Computed values

amorphous Si3N4 with 4.3 NH2 and 4.3 NH per nm², reaction N-H* + Mo(cht)(CO)3 → N-Mo(CO)3(cht·H)* (Mo(cht)(CO)3 = tricarbonyl(cycloheptatriene)molybdenum), 1.16 nm² cell, gas at 10 Pa by transition-state theory on ωB97M-V//r2SCAN+rVV10 (remark: r2SCAN+rVV10 missed its lab check on sticking probabilities; a higher saddle may lie on the way; a lower path may exist; its edge-sharing tetrahedra may be unusually reactive; one patch of a glass that a learned potential made; the product can fall back, so it assumes a further step that takes 1 s; the slab has a lower form; with estimated vibrations) → lg(r_net / s⁻¹) per site, competing pathways excluded, T = 150 °C -18.8, lg(r_net / s⁻¹) per site, competing pathways excluded, T = 250 °C -18.1, lg(r_net / s⁻¹) per site, competing pathways excluded, T = 350 °C -17.5, lg(r_net / s⁻¹) per site, competing pathways excluded, T = 450 °C -17.1
bare W(110) slab, reaction Hf(NMe2)4 → C8H23HfN4* + H* (by C-H scission; Hf(NMe2)4 = tetrakis(dimethylamido)hafnium) at a full inhibitor layer of trichloro(propyl)silane (bound by Si(nPr)Cl3 → SiC3H7* + 3 Cl*; 1.3 per nm²), 1.48 nm² supercell, gas pressure 10 Pa by transition-state theory on r2SCAN+rVV10 (remark: not checked against measurements; assumes that the H is carried off; the inhibitors move aside, over an unknown barrier; with estimated vibrations) → lg(r_net / s⁻¹) per site, competing pathways excluded, T = 150 °C 0.1, lg(r_net / s⁻¹) per site, competing pathways excluded, T = 250 °C -1.0, lg(r_net / s⁻¹) per site, competing pathways excluded, T = 350 °C -1.9
methylated amorphous SiO2 with 2.8 × 10¹⁴ Si-CH3/cm² and 1.4 × 10¹⁴ OH/cm² (SiOCH model), reaction [C4H12NSi]* + CoCp(CO)2 → [C4H12NSi]Co(C5H5)(CO)* + CO (CoCp(CO)2 = dicarbonyl(cyclopentadienyl)cobalt) at a full inhibitor layer of bis(dimethylamino)dimethylsilane (bound by SiMe2(NMe2)2 + H* → SiC4H12N* + C2H7N; 0.7 per nm²), 1.45 nm² supercell, gas pressure 10 Pa by transition-state theory on rev-vdW-DF2//r2SCAN+rVV10 (remark: not checked against measurements; one patch of a glass that a learned potential made; the slab may have a lower form; with estimated vibrations) → lg(r_net / s⁻¹) per site, competing pathways excluded, T = 150 °C -16.7, lg(r_net / s⁻¹) per site, competing pathways excluded, T = 250 °C -13.7, lg(r_net / s⁻¹) per site, competing pathways excluded, T = 350 °C -11.6
amorphous HfO2 with 6.7 OH per nm², reaction Hf(NEtMe)4 → HfC12H32N4(H)* (in which the surface's O-H bond parts, with what it took from the surface in brackets; Hf(NEtMe)4 = tetrakis(ethylmethylamido)hafnium) at a full inhibitor layer of bis(dimethylamino)dimethylsilane (bound by SiMe2(NMe2)2 + H* → SiC4H12N* + C2H7N; 1.7 per nm²), 1.19 nm² cell, gas at 10 Pa by transition-state theory on optB88-vdW//r2SCAN+rVV10 (remark: not checked against measurements; a product has no bond to the surface, and might desorb; one patch of a glass that a learned potential made; the product can fall back, so it assumes a further step that takes 1 s; with estimated vibrations) → lg(r_net / s⁻¹) per site, competing pathways excluded, T = 150 °C -7.5, lg(r_net / s⁻¹) per site, competing pathways excluded, T = 250 °C -9.9, lg(r_net / s⁻¹) per site, competing pathways excluded, T = 350 °C -11.6
a-Al2O3 slab with 7.2 surface OH per nm², reaction O-H* + Ru(tmm)(CO)3 → O-Ru(CO)3(tmm·H)* (Ru(tmm)(CO)3 = tricarbonyl(trimethylenemethane)ruthenium) at a full inhibitor layer of bis(dimethylamino)dimethylsilane (bound by SiMe2(NMe2)2 + H* → SiC4H12N* + C2H7N; 1.8 per nm²), less one molecule per cell,, 1.11 nm² supercell, gas pressure 10 Pa by transition-state theory on ωB97M-V//r2SCAN+rVV10 (remark: not checked against measurements; no saddle was found; one patch of a glass that a learned potential made; the product can fall back, so it assumes a further step that takes 1 s; the products lie above the transition state; the slab has a lower form; with estimated vibrations) → lg(r_net / s⁻¹) per site, competing pathways excluded, T = 150 °C -12.4, lg(r_net / s⁻¹) per site, competing pathways excluded, T = 250 °C -12.7, lg(r_net / s⁻¹) per site, competing pathways excluded, T = 350 °C -12.9
bare Cu(111) slab, reaction Zr(NMe2)4 → C8H23N4Zr* + H* (by C-H scission; Zr(NMe2)4 = tetrakis(dimethylamido)zirconium), 0.88 nm² supercell, gas pressure 10 Pa by transition-state theory on r2SCAN+rVV10 (remark: this method missed its lab check on sticking probabilities; assumes that the H is carried off; crowded by its periodic images; with estimated vibrations) → lg(r_net / s⁻¹) per site, competing pathways excluded, T = 150 °C 4.2, lg(r_net / s⁻¹) per site, competing pathways excluded, T = 250 °C 4.1, lg(r_net / s⁻¹) per site, competing pathways excluded, T = 350 °C 4.1, lg(r_net / s⁻¹) per site, competing pathways excluded, T = 450 °C 4.0
bare Ru(0001) slab, reaction [C2H3O2]* + Hf(MeCp)2Me(OMe) → Me* + [C2H3O2]Hf(MeCp)2(OMe)* (Hf(MeCp)2Me(OMe) = methoxo(methyl)bis(methylcyclopentadienyl)hafnium) at a full inhibitor layer of acetic acid (bound by AcOH → C2H3O2* + ½ H2; 7.6 per nm²), less one molecule per cell,, 1.57 nm² supercell, gas pressure 10 Pa by transition-state theory on optB88-vdW//r2SCAN+rVV10 (remark: not checked against measurements; a higher saddle may lie on the way; an unconfirmed saddle; with estimated vibrations) → lg(r_net / s⁻¹) per site, competing pathways excluded, T = 150 °C -23.5, lg(r_net / s⁻¹) per site, competing pathways excluded, T = 250 °C -19.9, lg(r_net / s⁻¹) per site, competing pathways excluded, T = 350 °C -17.4
bare Mo(110), reaction [C5HF6O2]* + Mo(CO)6 → [C5HF6O2]Mo(CO)5* + CO at a full inhibitor layer of hexafluoroacetylacetone (enol) (bound by Hhfac → C5HO2F6* + ½ H2; 2.6 per nm²), 1.54 nm² cell, gas at 10 Pa by transition-state theory on r2SCAN+rVV10 (remark: not checked against measurements; a higher saddle may lie on the way; an unconfirmed saddle; with estimated vibrations) → lg(r_net / s⁻¹) per site, competing pathways excluded, T = 150 °C -38.0, lg(r_net / s⁻¹) per site, competing pathways excluded, T = 250 °C -31.2, lg(r_net / s⁻¹) per site, competing pathways excluded, T = 350 °C -26.5
bare TiN(100), reaction Hthd → C11H19O2* + H* (by C-H scission, with the H going to the surface's N; Hthd = 2,2,6,6-tetramethyl-3,5-heptanedione (enol)), 1.78 nm² cell, gas at 10 Pa by transition-state theory on optB88-vdW//r2SCAN+rVV10 (remark: r2SCAN+rVV10 missed its lab check on sticking probabilities; the product can fall back, so it assumes a further step that takes 1 s; with estimated vibrations) → lg(r_net / s⁻¹) per site, competing pathways excluded, T = 150 °C -22.6, lg(r_net / s⁻¹) per site, competing pathways excluded, T = 250 °C -18.0, lg(r_net / s⁻¹) per site, competing pathways excluded, T = 350 °C -14.9, lg(r_net / s⁻¹) per site, competing pathways excluded, T = 450 °C -13.4
a-TiO2 slab with 4.1 surface OH per nm², reaction O-H* + Ti(NMe2)4 → O-Ti(NMe2)3* + HNMe2 (Ti(NMe2)4 = tetrakis(dimethylamido)titanium) at a full inhibitor layer of butanethiol (bound by BuSH + OH* → C4H9S* + H2O; 2.7 per nm²), 1.46 nm² supercell, gas pressure 10 Pa by transition-state theory on rev-vdW-DF2//r2SCAN+rVV10 (remark: not checked against measurements; a lower path may exist; a surface atom is drawn up, over an unknown barrier; from a constrained structure, not a true saddle; one patch of a glass that a learned potential made; the separated products may be too high; the top may be a constrained point on the way into the layer; with estimated vibrations) → lg(r_net / s⁻¹) per site, competing pathways excluded, T = 150 °C -4.2, lg(r_net / s⁻¹) per site, competing pathways excluded, T = 250 °C -4.8, lg(r_net / s⁻¹) per site, competing pathways excluded, T = 350 °C -5.2